Q: What does CCSD(T) (PySCF, jul-cc-pV(D+d)Z) give for the insertion of AlBr into H3Si-Cl?
A: The entrance-channel well depth is 10.34 kJ/mol, the barrier to insertion is 86.87 kJ/mol and the product energy relative to separated reactants is -118.87 kJ/mol.

Q: What does OrbMol (a learned potential, on PBE0 structures) give for the insertion of Al(OH) into the H3Ge–NHSiH3 bond?
A: The entrance-channel well depth is 24.87 kJ/mol, the barrier to insertion is 48.61 kJ/mol and the product energy relative to separated reactants is -175.37 kJ/mol.

Q: What does MP2 (PySCF) give for the insertion of Al(CH3) into the H3Si–SH bond?
A: The entrance-channel well depth is 15.85 kJ/mol, the barrier to insertion is 42.01 kJ/mol and the product energy relative to separated reactants is -182.44 kJ/mol.

Q: What does ωB97M-V (PySCF, def2-TZVPD) give for the insertion of AlCl into H3Si-OH?
A: The entrance-channel well depth is 30.02 kJ/mol, the barrier to insertion is 46.82 kJ/mol and the product energy relative to separated reactants is -106.87 kJ/mol.